Simulation summary

Q: What does r²SCAN give for CaY$_2$Se$_3$ (Immm)?
A: The absorption of a small sphere in water (400 to 700 nm) is 29 μm²/μm³ and the absorption of a small sphere in water (700 to 1350 nm) is 22 μm²/μm³.